* Ba₃Cu₂Ga₄ intermetallic (P-6m2, No. 187): DFT-r2SCAN magnetisation μ0M 0.013 T, spin polarization P at the Fermi energy -13 %
* lithium titanium iridium oxide (Li₄TiIrO₆) (C2, No. 5): DFT-r2SCAN magnetisation μ0M 0.11 T
* Y2Ni15Ru2 (R-3m): DFT-r2SCAN magnetisation μ0M 0.51 T, spin polarization P at the Fermi energy -58 %
* Ni2PdGa (P4/mmm): DFT-r2SCAN magnetisation μ0M 0.22 T, spin polarization P at the Fermi energy -63 %
* Fe₃Rh₄Ga intermetallic (P4/mmm, No. 123): DFT-r2SCAN magnetisation μ0M 1.43 T, spin polarization P at the Fermi energy -73 %
* WNi₄Ru intermetallic (F-43m, No. 216): DFT-r2SCAN magnetisation μ0M 0.33 T, spin polarization P at the Fermi energy 15 %
* barium magnesium iron oxide (Ba₂MgFeO₆) (Fm-3m, No. 225): r²SCAN+U magnetisation μ0M 0.37 T, spin polarization P at the Fermi energy -100 %
* nickel gallium antimonide (Ni₅Ga₂Sb) (I4/mmm, No. 139): DFT-r2SCAN magnetisation μ0M 0.051 T, spin polarization P at the Fermi energy -1 %
* Ba2NpF8 (C2/m): r²SCAN+U magnetisation μ0M 0.20 T
* copper(II) aluminate (Cm, No. 8): DFT-r2SCAN magnetisation μ0M 0.18 T, spin polarization P at the Fermi energy -100 %
* TiVFeRu intermetallic (P4mm, No. 99): DFT-r2SCAN magnetisation μ0M 0.17 T, spin polarization P at the Fermi energy 39 %
* thallium indium uranium bromide (TlIn₂UBr₈) (P2/m, No. 10): r²SCAN+rVV10 magnetisation μ0M 0.049 T, spin polarization P at the Fermi energy -23 %
* Zr₂Co₃Ga₅ intermetallic (Ibam, No. 72): DFT-r2SCAN magnetisation μ0M 0.16 T, spin polarization P at the Fermi energy 51 %
* CaMn3Ge2 (P63/mmc): DFT-r2SCAN magnetisation μ0M 0.34 T, spin polarization P at the Fermi energy -25 %
* Mn4Pt15Ga (P4/mmm): DFT-r2SCAN magnetisation μ0M 0.72 T, spin polarization P at the Fermi energy 23 %
* SrCuZnF6 (C2): DFT-r2SCAN magnetisation μ0M 0.095 T